Ni/Ag(111) (single adatom, B step, triangular microfacet) was studied in transition-state theory on PBEsol with r2SCAN+rVV10's prefactor (remark: the same calculation in r2SCAN+rVV10 missed its lab check on barriers; only a scale, as the barrier is under 3 kT), where its per-path rate constant for adatom hopping on the terrace at 25 °C equals 1.3e+11 s⁻¹, its per-path rate constant for adatom hopping on the terrace at 100 °C equals 2.2e+11 s⁻¹, its per-path rate constant for adatom hopping on the terrace at 250 °C equals 4.2e+11 s⁻¹ and its per-path rate constant for adatom hopping on the terrace at 400 °C equals 6e+11 s⁻¹.

Ta/Os(0001) (single adatom, B step, triangular microfacet) was studied in transition-state theory on PBEsol with r2SCAN+rVV10's prefactor (remark: the same calculation in r2SCAN+rVV10 missed its lab check on barriers), where its per-path rate constant for adatom hopping on the terrace at 25 °C equals 55 s⁻¹, its per-path rate constant for adatom hopping on the terrace at 100 °C equals 7500 s⁻¹, its per-path rate constant for adatom hopping on the terrace at 250 °C equals 2e+06 s⁻¹ and its per-path rate constant for adatom hopping on the terrace at 400 °C equals 4.5e+07 s⁻¹.